Computed values

When the (001) surface of ZrCuGe (P4/nmm) (6.7 Å film) is calculated with DFT-HSE06 (remark: doubtful: it includes the strain energy of another functional's geometry), the surface energy per unit area is 2.1 J/m².